r²SCAN+rVV10 predicts that HfCl4 adsorbed on a full inhibitor layer of butylamine (bound by BuNH2 → C4H10N* + ½ H2; 6.1 per nm²) on bare W(110) (1.48 nm² cell) (remark: not checked against measurements) has a molecular adsorption energy (negative if bound) of -0.34 eV.

rev-vdW-DF2//r²SCAN+rVV10 predicts that MoO2Cl2 adsorbed on a full inhibitor layer of acetylacetone (enol) (bound by Hacac + OH* → C5H7O2* + H2O; 0.7 per nm²) on methylated amorphous SiO2 (a model of SiOCH), with 2.8 Si-CH3 and 1.4 OH per nm² (1.45 nm² cell) (remark: not checked against measurements; one patch of a glass that a learned potential made; the slab may have a lower form) has a molecular adsorption energy (negative if bound) of -0.40 eV.

rev-vdW-DF2//r²SCAN+rVV10 gives RuO4 adsorbed on a full inhibitor layer of ethanol (bound by EtOH → C2H5O* + ½ H2; 5.7 per nm²), less one molecule per cell, on clean (0001) facet of Ru (1.57 nm² surface unit cell) (remark: not checked against measurements; the adsorbed precursor is ionized, so this holds only at about one per cell) a molecular adsorption energy (negative if bound) of -0.94 eV.

optB88-vdW//r²SCAN+rVV10 predicts that (1-ethyl-1,4-cyclohexadiene)(ethylbenzene)ruthenium adsorbed on a full inhibitor layer of butanethiol (bound by BuSH → C4H9S* + ½ H2; 5.6 per nm²) on clean TiN (100) facet (1.78 nm² surface unit cell) (remark: not checked against measurements; the reference layer relaxed to a lower form) has a molecular adsorption energy (negative if bound) of -0.72 eV.

rev-vdW-DF2//r²SCAN+rVV10 gives HfCl4 adsorbed on a full inhibitor layer of trimethoxy(propyl)silane (bound by Si(nPr)(OMe)3 → SiC6H15O3* + ½ H2; 1.8 per nm²), less one molecule per cell, on bare Pt(111) (1.67 nm² cell) (remark: not checked against measurements) a molecular adsorption energy (negative if bound) of -2.13 eV.

r²SCAN+rVV10 predicts that (cyclopentadienyl)tris(dimethylamido)hafnium adsorbed on a full inhibitor layer of ethanethiol (bound by EtSH + OH* → C2H5S* + H2O; 3.3 per nm²), less one molecule per cell, on OH-terminated amorphous HfO2 (6.7 OH nm⁻²) (1.19 nm² surface unit cell) (remark: not checked against measurements; one patch of a glass that a learned potential made) has a molecular adsorption energy (negative if bound) of -1.21 eV.

rev-vdW-DF2//r²SCAN+rVV10 gives tetrakis(dimethylamido)hafnium adsorbed on a full inhibitor layer of 2,2,6,6-tetramethyl-3,5-heptanedione (enol) (bound by Hthd + NH2* → C11H19O2* + NH3; 1.7 per nm²) on amorphous Si3N4 with surface densities of 4.3 NH2 and 4.3 NH per nm² (1.16 nm² surface unit cell) (remark: not checked against measurements; one patch of a glass that a learned potential made; the slab has a lower form) a molecular adsorption energy (negative if bound) of -0.59 eV.

r²SCAN+rVV10 predicts that benzaldehyde adsorbed on clean (110) facet of Mo (1.12 nm² surface unit cell) has a molecular adsorption energy (negative if bound) of -4.69 eV.

r²SCAN+rVV10 gives MoO2Cl2 adsorbed on a full inhibitor layer of iodoethane (bound by EtI + H* → C2H5* + HI; 4.5 per nm²) on OH-terminated amorphous Al2O3 (7.2 OH nm⁻²) (1.11 nm² surface unit cell) (remark: not checked against measurements; one patch of a glass that a learned potential made; the slab has a lower form) a molecular adsorption energy (negative if bound) of -1.00 eV.

rev-vdW-DF2//r²SCAN+rVV10 gives tetrakis(tert-butoxo)hafnium adsorbed on a full inhibitor layer of butylphosphonic acid (bound by BuPO3H2 → PC4H10O3* + ½ H2; 5.4 per nm²) on bare Cu(111) (1.48 nm² cell) (remark: not checked against measurements) a molecular adsorption energy (negative if bound) of -0.52 eV.

r²SCAN+rVV10 gives PCl3 adsorbed on dimerized Si(100)-(2×1) surface saturated with one Cl atom per dimer atom (1.18 nm² surface unit cell) (remark: not checked against measurements) a molecular adsorption energy (negative if bound) of -0.29 eV.